Calculated properties

low-density a-InGaZnO₄ model with ρ = 4.75 g·cm⁻³, Zn atom (bonded to 4 O; to 3 O without the defect; 2.45 Å from the defect) at interstitial H (charge -1; as a hydroxyl; nearest metals Zn at 2.4 Å, In at 2.7 Å, Ga at 3.0 Å, Zn at 3.4 Å and Zn at 4.0 Å) / HSE06 on r2SCAN geometries (remark: such values missed their lab check; a learned potential made the glass; metals trap two of the electrons, and in HSE06 such forms are almost never as stable as charge +1; includes a lasting rearrangement of the glass) / ⁶⁷Zn quadrupole coupling constant (C_Q) 45.8 MHz
the gas-phase dissociation Si(GeH3)(OMe)3 → Si(OMe)3 + GeH3 / r2SCAN-D4//ωB97X-D3(BJ) (remark: not checked against measurements) / bond dissociation energy D_0 3.08 eV
amorphous indium-gallium oxide (1:1 In:Ga), O atom (bonded to 2 In and 1 Ga; 2.02 Å from the defect) at an O vacancy (charge +2; the missing O was bonded to 4 In; nearest metals In at 2.1 Å, In at 2.2 Å, In at 2.5 Å, In at 2.7 Å and Ga at 3.7 Å) / LAK on r2SCAN geometries (remark: such values missed their lab check; a learned potential made the glass) / electric quadrupole coupling constant C_Q of the O-17 nucleus 5.50 MHz
ferroelectric lithium tantalate, interstitial tungsten atom (Wᵢ), at the chemical-potential limit giving the lowest formation energy, Δμ(W) = 0 eV (elemental reference) / r2SCAN with HSE06 band edges (remark: a lower state may be missing; an unsure finite-size correction; the guest may have taken a host atom's site; not checked against measurements) / ΔEf(q = +6) with the Fermi energy at the VBM -18.12 eV / ΔEf(q = +5) with the Fermi energy at the VBM -15.05 eV / ΔEf(q = +4) with the Fermi energy at the VBM -11.65 eV / midgap formation energy -1.81 eV